1. slab of Pca2_1 Hf0.5Zr0.5O2(111) in contact on both sides with the (111) surface of short-circuited iridium electrodes, 6 cation planes thick, ordered alloy, fcc Ir strained to fit the film, abrupt single-domain model, polarization counted from cubic fluorite, polarized from bottom to top, with one O vacancy just under cation plane 3 from the bottom (by its place in the cubic fluorite), on a site that is threefold in the bulk, one per 45 Å², neutral cell: r2SCAN+rVV10 (remark: not checked against measurements) net electrons gained by the bottom electrode's host atoms from the defect (QTAIM) 0.57, net electrons gained by the top electrode's host atoms from the defect (QTAIM) 0.19